{"formula": "Nb3Rh", "sg": "Pm-3n", "xc": "LDA", "mean density of states in a window of roughly ±0.4 eV centred on E_F [states/eV per atom]": 0.913}
{"formula": "Al8YZr3", "sg": "P3m1", "case": "zirconium-site sodium (next to 12 Al, 3 Y and 1 Zr), 1 in 9", "xc": "PBEsol", "mean density of states in a window of roughly ±0.4 eV centred on E_F [states/eV per atom]": 0.385}
{"formula": "Hf2MoSi2Ta", "sg": "Pmc21", "case": "tantalum-site vanadium, 1 in 4", "xc": "r²SCAN+D3(BJ)", "mean density of states in a window of roughly ±0.4 eV centred on E_F [states/eV per atom]": 0.282}
{"formula": "NbCo4Al5", "sg": "P4/mmm", "xc": "r2SCAN", "mean density of states in a window of roughly ±0.4 eV centred on E_F [states/eV per atom]": 0.479}
{"formula": "CoCu2VZr2", "sg": "C2/m", "xc": "MVS", "mean density of states in a window of roughly ±0.4 eV centred on E_F [states/eV per atom]": 1.025}
{"formula": "NbTiZn4", "sg": "F-43m", "case": "zinc-site silver, 1 in 16", "xc": "optB88-vdW", "mean density of states in a window of roughly ±0.4 eV centred on E_F [states/eV per atom]": 1.018}
{"formula": "MoPt4", "sg": "C2/m", "case": "platinum-site zinc, 1 in 24", "xc": "HSE06", "mean density of states in a window of roughly ±0.4 eV centred on E_F [states/eV per atom]": 0.554}
{"formula": "ZrTe3", "sg": "P21/m", "case": "Se substituting for Te (site 3 of 3), 1 in 24", "xc": "rMS-RPBEl", "mean density of states in a window of roughly ±0.4 eV centred on E_F [states/eV per atom]": 0.285}
{"formula": "F6GaTi", "sg": "R-3", "case": "neutral copper in an interstitial position, 32-atom cell", "xc": "r2SCAN", "remark": "doubtful: the cells may differ in a second way, such as a distortion that only some of them made, so their differences needn't come from the stated change", "mean density of states in a window of roughly ±0.4 eV centred on E_F [states/eV per atom]": 0.167}
{"formula": "Fe6Ga6Y", "sg": "Immm", "case": "neutral gallium vacancy (site 3 of 3), 26-atom cell", "xc": "MS0", "mean density of states in a window of roughly ±0.4 eV centred on E_F [states/eV per atom]": 0.424, "spin polarisation of the electronic states near the Fermi level [%]": -16.46, "net spin magnetization integrated over the cell [Bohr magnetons]": 22.75, "highest spin magnetic moment among all atomic sites [Bohr magnetons]": 2.073}
{"formula": "CoSn2", "sg": "I4/mcm", "case": "cobalt-site chromium, 1 in 8", "xc": "AM05", "mean density of states in a window of roughly ±0.4 eV centred on E_F [states/eV per atom]": 0.615, "spin polarisation of the electronic states near the Fermi level [%]": -1.77, "net spin magnetization integrated over the cell [Bohr magnetons]": 2.447, "highest spin magnetic moment among all atomic sites [Bohr magnetons]": 2.582}
{"formula": "Al5AsN4", "sg": "Cm", "xc": "PBEsol", "mean density of states in a window of roughly ±0.4 eV centred on E_F [states/eV per atom]": 0.089}
{"formula": "NiAs-type ScTe", "sg": "P63/mmc", "case": "scandium-site manganese, 1 in 18", "xc": "HISS", "mean density of states in a window of roughly ±0.4 eV centred on E_F [states/eV per atom]": 0.040, "spin polarisation of the electronic states near the Fermi level [%]": -0.65, "highest spin magnetic moment among all atomic sites [Bohr magnetons]": 4.670}
{"formula": "Mn3Si2Te6", "sg": "P-31c", "case": "neutral Te-on-Si antisite, 44-atom cell", "xc": "PBEsol", "remark": "not the ground state; doubtful: the moment doesn't fit the electron count, so bands are partly filled on this k-mesh", "mean density of states in a window of roughly ±0.4 eV centred on E_F [states/eV per atom]": 0.594, "spin polarisation of the electronic states near the Fermi level [%]": -20.74, "net spin magnetization integrated over the cell [Bohr magnetons]": 47.37, "highest spin magnetic moment among all atomic sites [Bohr magnetons]": 4.100}
{"formula": "Bi3SbSc5Te", "sg": "Cm", "xc": "PBEsol", "mean density of states in a window of roughly ±0.4 eV centred on E_F [states/eV per atom]": 0.349, "ΔE_mix vs. I4/m Sc5Bi4Te and I4/m Sc5Sb4Te [meV atom⁻¹]": 0.847}
{"formula": "AuIn7Sr2", "sg": "Cmm2", "case": "strontium-site barium (next to 16 In), 1 in 6", "xc": "PBEsol", "mean density of states in a window of roughly ±0.4 eV centred on E_F [states/eV per atom]": 0.322}
{"formula": "HfN6TiZr4", "sg": "Pm", "case": "nitrogen-site carbon (next to 2 Ti and 4 Zr), 1 in 12", "xc": "r2SCAN", "mean density of states in a window of roughly ±0.4 eV centred on E_F [states/eV per atom]": 0.327}
{"formula": "Sc6MnGa5", "sg": "Immm", "case": "Mg substituting for Sc (next to 6 Ga, 2 Mn and 6 Sc), 1 in 12", "xc": "PBEsol", "remark": "doubtful: it relaxed to a cell whose proportions differ from the given one's by over 8%", "mean density of states in a window of roughly ±0.4 eV centred on E_F [states/eV per atom]": 0.463}
{"formula": "Rh3Cu3Ni2", "sg": "Amm2", "xc": "LDA", "mean density of states in a window of roughly ±0.4 eV centred on E_F [states/eV per atom]": 1.491, "highest spin magnetic moment among all atomic sites [Bohr magnetons]": 0.001}
{"formula": "As3CuNi4Y2", "sg": "P-4m2", "case": "neutral interstitial yttrium, 30-atom cell", "xc": "PBEsol", "mean density of states in a window of roughly ±0.4 eV centred on E_F [states/eV per atom]": 0.497}
{"formula": "CIn2Ni6", "sg": "P4/mmm", "case": "carbon-site germanium, 1 in 4", "xc": "r²SCAN+rVV10", "mean density of states in a window of roughly ±0.4 eV centred on E_F [states/eV per atom]": 0.676}
{"formula": "CrFeNi6", "sg": "P4/mmm", "case": "nickel-site platinum (next to 2 Cr, 2 Fe and 8 Ni), 1 in 24", "xc": "PBEsol", "mean density of states in a window of roughly ±0.4 eV centred on E_F [states/eV per atom]": 1.135, "spin polarisation of the electronic states near the Fermi level [%]": 5.06, "net spin magnetization integrated over the cell [Bohr magnetons]": 26.61, "highest spin magnetic moment among all atomic sites [Bohr magnetons]": 2.964}
{"formula": "S3SeSnW", "sg": "Imm2", "xc": "mBEEF", "mean density of states in a window of roughly ±0.4 eV centred on E_F [states/eV per atom]": 0.317}
{"formula": "Co2InPbSn2", "sg": "Cmmm", "xc": "r2SCAN", "mean density of states in a window of roughly ±0.4 eV centred on E_F [states/eV per atom]": 0.676, "ΔE_mix vs. P4/mbm CoInSn and P4/mbm CoSnPb [meV atom⁻¹]": 9.276}